DFT results

At the rev-vdW-DF2 level, cyclo[C(CH3)CH2CH2CH2CH2CH](ads) on Mo(110) shows a closest H(ads)–Mo(surf) contact of 1.94 Å, a closest C(ads)–Mo(surf) contact of 2.21 Å, a maximum C–C bond distance in the adsorbate of 1.54 Å and a longest carbon-hydrogen bond length in the adsorbate of 1.19 Å.